Calculated properties

PBEsol predicts that a (110) superlattice of perovskite SrTiO3 and CaTiO3 (3 and 1 cation planes in turn, stress-free) (remark: not checked against measurements) has an energy relative to 0.75 perovskite SrTiO3 + 0.25 perovskite CaTiO3 of 39.7 meV per formula unit.